Relaxed structures from a DFT study of the aqueous cleavage of the Si-Si bond of SiF3-Si(SiH3)(GeH3)2 (a cluster model of SiGe) by OH⁻; 3 further explicit waters

They can include metastable forms and fragments. Learned potentials proposed many of the starting structures.

The reactants' complex (3 F, 2 Ge, 16 H, 4 O and 3 Si atoms, charge -1, singlet), relaxed in B3LYP-D4 in a continuum of water:
28
pbc="F F F"
F 2.031 -0.752 0.083
Si 1.204 -0.018 1.251
F 1.739 1.493 1.397
F 1.923 -0.686 2.554
Si -1.064 -0.426 1.504
Si -1.879 -1.565 -0.374
Ge -2.148 1.688 1.793
Ge -1.314 -1.755 3.482
O 3 0.137 -3.577
O 2.884 2.125 -1.845
O 0.594 -0.419 -3.072
O 0.357 1.071 -0.894
H -3.055 -2.378 0.031
H -0.841 -2.474 -0.924
H -2.3 -0.614 -1.433
H -1.505 2.46 2.962
H -3.639 1.458 2.107
H -2.031 2.532 0.509
H -0.754 -1.006 4.708
H -2.807 -2.053 3.725
H -0.563 -3.094 3.337
H 3.086 0.425 -4.497
H 2.032 1.924 -1.415
H 2.967 1.395 -2.541
H 1.601 -0.219 -3.321
H 0.551 -1.367 -2.88
H 0.366 0.49 -1.713
H -0.432 1.629 -0.956

The products' complex (3 F, 2 Ge, 16 H, 4 O and 3 Si atoms, charge -1, singlet), relaxed in B3LYP-D4 in a continuum of water:
28
pbc="F F F"
F 2.759 1.95 0.853
Si 1.348 2.614 0.143
F 2.08 4.084 0.123
F -0.046 3.305 -0.577
Si -1.132 -1.069 0.039
Si -1.638 -3.325 0.418
Ge -1.117 -0.644 -2.313
Ge -2.78 0.308 1.089
O 1.589 1.623 -1.183
O 0.497 2.188 1.509
O 2.817 -0.889 -1.133
O 2.93 -0.635 1.733
H -2.972 -3.648 -0.156
H -0.631 -4.216 -0.217
H -1.674 -3.629 1.875
H 0.035 -1.39 -3.017
H -0.972 0.863 -2.613
H -2.448 -1.121 -2.933
H -2.751 0.141 2.623
H -4.188 -0.079 0.591
H -2.554 1.8 0.764
H 0.901 1.704 -1.86
H -0.444 2.413 1.461
H 2.845 0.317 1.517
H 2.386 -0.011 -1.215
H 2.914 -0.99 -0.164
H 2.043 -0.897 2.022
H 0.201 -0.77 0.622

An intermediate (3 F, 2 Ge, 16 H, 4 O and 3 Si atoms, charge -1, singlet), relaxed in B3LYP-D4 in a continuum of water:
28
pbc="F F F"
F -1.783 1.676 1.378
Si -0.956 0.204 1.715
F -1.206 0.479 3.329
F -0.1 -1.241 2.145
Si 0.965 0.965 0.591
Si 2.683 1.42 2.112
Ge 1.801 -0.69 -0.925
Ge 0.561 2.934 -0.7
O -2.149 -0.65 0.914
O -2.411 0.115 -1.709
O -1.447 -2.355 -2.434
O -1.727 -3.259 0.152
H 2.275 2.471 3.085
H 3.045 0.203 2.891
H 3.913 1.899 1.424
H 3.294 -0.454 -1.256
H 1.035 -0.648 -2.267
H 1.672 -2.122 -0.361
H 1.804 3.371 -1.51
H 0.143 4.132 0.181
H -0.578 2.694 -1.72
H -2.368 -0.078 -0.74
H -1.758 -1.431 -2.263
H -1.789 0.848 -1.843
H -1.576 -3.014 -0.795
H -0.503 -2.258 -2.634
H -0.873 -3.599 0.46
H -1.967 -1.613 0.779

An intermediate (3 F, 2 Ge, 16 H, 4 O and 3 Si atoms, charge -1, singlet), relaxed in B3LYP-D4 in a continuum of water:
28
pbc="F F F"
F 2.715 3.039 2.537
Si 1.666 2.03 1.894
F 2.538 0.812 1.363
F 0.792 1.473 3.1
Si -0.862 -1.067 0.599
Si -2.4 -2.762 0.049
Ge 0.463 -2.442 2.077
Ge 0.484 -1.38 -1.384
O 0.828 2.75 0.763
O 1.52 2.35 -1.993
O -1.18 2.054 -2.529
O -1.534 2.176 0.182
H -1.844 -4.094 -0.358
H -3.331 -3.072 1.181
H -3.294 -2.362 -1.084
H -0.276 -2.748 3.414
H 1.803 -1.788 2.522
H 0.879 -3.846 1.539
H -0.255 -0.914 -2.675
H 1.804 -0.549 -1.385
H 0.957 -2.83 -1.718
H -0.183 2.538 0.539
H 1.85 1.436 -2
H 1.393 2.549 -1.043
H -0.201 2.157 -2.444
H -1.301 1.121 -2.767
H -1.519 1.211 0.432
H -1.515 2.158 -0.812

An intermediate (3 F, 2 Ge, 16 H, 4 O and 3 Si atoms, charge -1, singlet), relaxed in B3LYP-D4 in a continuum of water:
28
pbc="F F F"
F -0.837 2.383 -4.498
Si -0.773 1.812 -2.999
F -2.04 2.489 -2.287
F 0.493 2.56 -2.36
Si 1.222 0.193 0.957
Si 2.624 1.443 2.369
Ge -0.791 1.472 1.316
Ge 0.714 -1.575 2.52
O -0.738 0.258 -2.901
O -0.612 -3.046 -1.026
O -2.538 -1.161 -1.413
O 0.985 -1.206 -1.917
H 3.941 0.769 2.592
H 2.962 2.781 1.791
H 2.098 1.733 3.741
H -2.066 0.757 0.779
H -0.781 2.844 0.583
H -1.146 1.821 2.793
H 0.209 -1.167 3.938
H -0.388 -2.538 1.983
H 1.933 -2.504 2.792
H -1.947 -0.604 -1.98
H -0.447 -3.141 -0.073
H 0.435 -2.004 -1.591
H -2.624 -0.652 -0.59
H -1.403 -2.448 -1.089
H 0.269 -0.551 -2.383
H 1.243 -0.717 -1.048
